| crystal | space group | case | method | remark | result |
|---|---|---|---|---|---|
| a parallel bilayer of GaSe-type AlTe on InSe sliding from AbbA BccB to AbbA CaaC stacking | - | sites lettered from the bottom, anions in capitals, strained to a common lattice | optB86b-vdW | not checked against measurements | lattice const. 4.053 Å; Δ(V<sub>vac</sub>,top − V<sub>vac</sub>,bottom) 36.1 mV; switchable vertical polarization in 2D (half the absolute difference in areal dipole density between the two states) 0.160 pC/m |
| amorphous Al<sub>2</sub>O<sub>3</sub> with one added Na atom | - | charge: +1, configurational average over supercells | r²SCAN+rVV10 on r²SCAN geometries | not checked against measurements; a learned potential made the glass; a lower path may be missing | barrier to diffuse 10 Å from its lowest-energy site 2.83 eV |
| Ir | Fm-3m | H-O pair (interstitial H and O off-centre on a vacant Ir site), 108-site supercell, 4.22 Å apart, sharing no host neighbours, H beside 6 Ir, O beside 3 Ir | DFT-r2SCAN | not checked against measurements; may include binding to the vacancy beside O | binding energy (positive for attraction) 0.088 eV |
| amorphous SiO2 with 4.1 OH per nm² | - | reaction [C2H3O2]* + Ru(EtCp)(dmpd) → dmpd* + [C2H3O2]Ru(EtCp)* (Ru(EtCp)(dmpd) = (2,4-dimethylpentadienyl)(ethylcyclopentadienyl)ruthenium) at a full inhibitor layer of acetic acid (bound by AcOH + OH* → C2H3O2* + H2O; 3.4 per nm²), 1.45 nm² cell, gas at 10 Pa | transition-state theory on rev-vdW-DF2//r²SCAN+rVV10 | not checked against measurements; a higher saddle may lie on the way; crowded by its periodic images; from a constrained structure, not a true saddle; one patch of a glass that a learned potential made; the slab has a lower form; with estimated vibrations | log10(k/s⁻¹) from the adsorbed state at 250 °C -16.0 |